Simulation summary

An Y–Al defect pair (YZr–AlZr) in m-zirconia (charge -1, spin 1/2, about C1 symmetry, nucleus: Zr with 7 O at 2.03 to 2.33 Å, 3.72 Å from the atom with the most spin) was studied in DD-PBE0 on HSE06 geometries (remark: this charge is never the stable one; the isotropic part lacks core polarization), where its axial ⁹¹Zr hyperfine coupling b (A∥ = a + 2b) equals -1.22 MHz.

the gas-phase protolysis Ru(CH2CHCH2)2(cod) + CH3OH → Ru(CH2CHCH2)(CH3O)(cod) + CH3CHCH2 (cod: 1,5-cyclooctadiene) was studied in r2SCAN-D4//ωB97X-D3(BJ) (remark: the same calculation in ωB97M-V missed its lab check on transition metals' reaction enthalpies), where its reaction enthalpy at 298 K equals 44.8 kJ/mol.